SiHI on Si-terminated RhSi(011) in the MnP structure, indexed with b < a < c; rev-vdW-DF2; d(Si_ads–Rh_surf), shortest 2.33 Å; d(I_ads–Si_surf), shortest 2.82 Å; d_Si–H of the adsorbed species 1.50 Å; d_Si–I of the adsorbed species 2.64 Å
SiH3 on unpassivated, bare Rh(111), coverage 1.01 per nm², reacted: split into SiH (on Rh) and 2 × H (on Rh), 2 Si-H bonds opened; vdW-DF2; length of the shortest adsorbate-to-surface Si-Rh bond 2.33 Å